Computed values

SCAN run on Ir3Ga2Al (P4/mmm, #123), -0.75% equibiaxial strain in (001) (remark: doubtful: the average over energy may be far from the value at the Fermi level itself, and can even change the other way) finished: density of states within about 0.2 eV of the Fermi level = 0.338 states/eV per atom
PET-MAD-S 1.6 (machine-learned potential) run on Al2B3N5 (I-4m2, #119) finished: volume = 8 Å³/atom
DFT (r2SCAN) run on MgGeP2 (I-42d), -1% biaxial strain in the (100) plane finished: volume = 22 Å³/atom
DFT (r2SCAN) run on Ga7P5As2 (R3m, #160) finished: lattice constant a = 3.898 Å, lattice constant c = 66.85 Å, density = 4.490 g/cm³, mean distance to the nearest neighbour = 2.374 Å
MS1 run on CsRbV2N4 (F-43m) finished: calculated smallest direct gap = 0.868 eV
DFT-PBEsol run on InAl2P3 (Imm2, #44), external pressure of 1 GPa finished: calculated band gap = 1.4 eV
DFT-PBEsol run on Au2CuSn (R3m), -1% biaxial strain in the (10-10) plane (remark: doubtful) finished: energy relative to the unstrained cell = 1.189 meV/atom
hybrid DFT (HSE06) run on Ca2Pd3 (Immm, #71) finished: density of states within about 0.2 eV of the Fermi level = 0.281 states/eV per atom
MACE-MPA-0 (machine-learned potential) run on Zr3PdZn2 (P4/mmm) finished: shear modulus (Hill average) = 35.34 GPa, Young's modulus (Hill average) = 95.20 GPa, elastic constant C11 = 133.5 GPa, elastic constant C12 = 100.3 GPa, elastic constant C13 = 90.88 GPa, elastic constant C33 = 111.9 GPa
SOGGA run on SrAc2S2H4 (I4/mmm, #139) finished: bulk modulus = 63 GPa
DFT (LDA) run on Pd3Hg (I4/mmm, #139) finished: calculated band gap = 0.0 eV
PET-OMAD-S (machine-learned potential) run on LaRuSn3 (I4mm) finished: elastic constant C44 = 8.38 GPa, Poisson's ratio (Hill average) = 0.409, longitudinal speed of sound in a polycrystal = 3.545 km/s, transverse speed of sound in a polycrystal = 1.391 km/s, elastic Debye temperature = 161.6 K